{"formula": "Cs3 F9 Rb1 Tl2", "sg": "P-3m1", "xc": "r²SCAN", "CIE L*": 23, "redness (a*)": 5, "CIELAB b* (+ yellow, − blue)": 3, "CIE 1976 a,b chroma": 6}
{"formula": "Ag1 Cu1 Pd4", "sg": "P4/mmm", "xc": "r²SCAN", "CIE L*": 84, "redness (a*)": 0.00, "CIELAB b* (+ yellow, − blue)": 5, "CIE 1976 a,b chroma": 5}
{"formula": "Ga1 Hf1 Zr2", "sg": "P4/mmm", "xc": "r²SCAN", "CIE L*": 80, "redness (a*)": 0.00, "CIELAB b* (+ yellow, − blue)": 1, "CIE 1976 a,b chroma": 1}
{"formula": "YPdPt2Ga2", "sg": "P-3m1", "xc": "r²SCAN", "CIE L*": 80, "redness (a*)": 1, "CIELAB b* (+ yellow, − blue)": 8, "CIE 1976 a,b chroma": 8}
{"formula": "Ni1 Pt2 Se4", "sg": "Fd-3m", "xc": "r²SCAN", "CIE L*": 80, "redness (a*)": -5, "CIELAB b* (+ yellow, − blue)": 28, "CIE 1976 a,b chroma": 28}
{"formula": "Au1 Ga1 V6", "sg": "Pm-3", "xc": "r²SCAN", "CIE L*": 82, "redness (a*)": -1, "CIELAB b* (+ yellow, − blue)": 2, "CIE 1976 a,b chroma": 2}
{"formula": "Zr4GeC2Bi", "sg": "P-6m2", "xc": "r²SCAN", "CIE L*": 77, "redness (a*)": -3, "CIELAB b* (+ yellow, − blue)": 5, "CIE 1976 a,b chroma": 6}
{"formula": "Pd1 Sc1 Zn2", "sg": "Fm-3m", "xc": "r²SCAN", "CIE L*": 77, "redness (a*)": 7, "CIELAB b* (+ yellow, − blue)": 17, "CIE 1976 a,b chroma": 18}
{"formula": "La12Rh6In", "sg": "Im-3", "xc": "r²SCAN", "CIE L*": 78, "redness (a*)": 1, "CIELAB b* (+ yellow, − blue)": 5, "CIE 1976 a,b chroma": 5}
{"formula": "In6 Mg2 Sr1", "sg": "Immm", "xc": "r²SCAN", "CIE L*": 84, "redness (a*)": -2, "CIELAB b* (+ yellow, − blue)": -3, "CIE 1976 a,b chroma": 3}
{"formula": "Ba1 La1 Mn2 Se5", "sg": "P4/mmm", "xc": "r2SCAN+rVV10", "CIE L*": 60, "redness (a*)": -2, "CIELAB b* (+ yellow, − blue)": -7, "CIE 1976 a,b chroma": 7}
{"formula": "Ga12 In1 Y4", "sg": "Im-3m", "xc": "r²SCAN", "CIE L*": 87, "redness (a*)": 0.00, "CIELAB b* (+ yellow, − blue)": 3, "CIE 1976 a,b chroma": 3}
{"formula": "Pd1 Rh1 Sr6", "sg": "C2/m", "xc": "r2SCAN+rVV10", "CIE L*": 80, "redness (a*)": -2, "CIELAB b* (+ yellow, − blue)": 14, "CIE 1976 a,b chroma": 15}
{"formula": "Ga2 La1 Ni2", "sg": "Fddd", "xc": "r²SCAN", "CIE L*": 75, "redness (a*)": 3, "CIELAB b* (+ yellow, − blue)": 3, "CIE 1976 a,b chroma": 4}
{"formula": "Ag2 Cu1", "sg": "P4/nmm", "xc": "r²SCAN", "CIE L*": 92, "redness (a*)": 2, "CIELAB b* (+ yellow, − blue)": 13, "CIE 1976 a,b chroma": 13}
{"formula": "Ga2 Ir1 Ni1", "sg": "P4/mmm", "xc": "r²SCAN", "CIE L*": 73, "redness (a*)": 1, "CIELAB b* (+ yellow, − blue)": 6, "CIE 1976 a,b chroma": 6}